## a-SiO2 (4.1 OH/nm²), reaction O-H* + Ru(acac)2(CO)2 → O-Ru(acac)(CO)2* + Hacac (Ru(acac)2(CO)2 = bis(acetylacetonato)dicarbonylruthenium) at a full inhibitor layer of bis(dimethylamino)dimethylsilane (bound by SiMe2(NMe2)2 + H* → SiC4H12N* + C2H7N; 2.1 per nm²), 1.45 nm² supercell, gas pressure 10 Pa
transition-state theory on r2SCAN+rVV10 results
remark: not checked against measurements; one patch of a glass that a learned potential made; the slab has a lower form; with estimated vibrations
Arrhenius activation energy of desorption of the gaseous product (250 °C): 1.08 eV
log10 of the prefactor of desorption of the gaseous product in s⁻¹ (250 °C): 18.9
log10 of the rate constant of desorption of the gaseous product in s⁻¹ (250 °C): 8.5

## amorphous TiO2 with 4.1 OH groups per square nanometer and the Mo(C6H6) adsorbate left when Mo(C6H6)2 reacts and C6H6 leaves, H2 adsorbed, supercell area of 1.46 nm²
r2SCAN+rVV10 results
remark: one patch of a glass that a learned potential made; the precursor's own reaction is doubtful
change in the cell's dipole moment on adsorption (positive if its positive end points outward): -0.09 e Å
zero-point correction to the adsorption energy: 0.16 eV
harmonic entropy of adsorption (250 °C, 1 bar): -124 J/(mol K)

## bare ruthenium(0001), bis(ethylcyclopentadienyl)ruthenium adsorbed on a full inhibitor layer of phenylphosphonic acid (bound by PhPO3H2 → PC6H6O3* + ½ H2; 1.9 per nm²), less one molecule per cell,, 1.57 nm² supercell, gas pressure 10 Pa
transition-state theory on optB88-vdW//r2SCAN+rVV10 results
remark: not checked against measurements; with estimated vibrations
log10 of the equilibrium fractional coverage by the intact molecule, ignoring reactions (250 °C): -0.1

## bare Cu(100), reaction Hf(NMe2)4 → C8H23HfN4* + H* (by C-H scission; Hf(NMe2)4 = tetrakis(dimethylamido)hafnium) at a full inhibitor layer of aniline (bound by aniline → C6H6N* + ½ H2; 3.9 per nm²), 1.01 nm² cell, gas at 10 Pa
transition-state theory on optB88-vdW//r2SCAN+rVV10 results
remark: not checked against measurements; assumes that the H is carried off; with estimated vibrations
log10 of the net rate per site in s⁻¹, ignoring competing reactions (150 °C): -15.5
log10 of the net rate per site in s⁻¹, ignoring competing reactions (250 °C): -13.6
log10 of the net rate per site in s⁻¹, ignoring competing reactions (350 °C): -12.2